first saddle point for oxidation of the Ga-As bond of Ga(OH)2(H2O)-AsH2, a cluster model of GaAs, by the HO2⁻ anion in water, 3 further explicit waters, etchant at 1 mol/L, multistep oxidation; at this point: As-O forms and O-O breaks
functional: B3LYP-D4/C-PCM
Ga-As distance (bond to the leaving group): 2.451 Å
magnitude of the imaginary frequency: 541 cm-1